DFT-r2SCAN run on BaThI6 [R-3] finished: total magnetic moment per atom = 0.0 μB per atom
r2SCAN+rVV10 run on Cu2CdHfTe4 [P-42m] finished: total magnetic moment per atom = 0.0 μB per atom
r2SCAN+rVV10 run on LiMn4P3 [I-4m2] finished: total magnetic moment per atom = 0.0 μB per atom
DFT-r2SCAN run on LiPd2Cu [P4/mmm] finished: total magnetic moment per atom = 0.0 μB per atom
DFT-r2SCAN run on karrooite (MgTi2O5) finished: total magnetic moment per atom = 0.0 μB per atom
DFT-r2SCAN run on LiScPtSn [F-43m] finished: total magnetic moment per atom = 0.0 μB per atom
DFT-r2SCAN run on BaThBr6 [Pmma] finished: total magnetic moment per atom = 0.0 μB per atom
DFT-r2SCAN run on Na2Ni2O4I [C2/m] (remark: the magnetic order is undecided) finished: total magnetic moment per atom = 0.1 μB per atom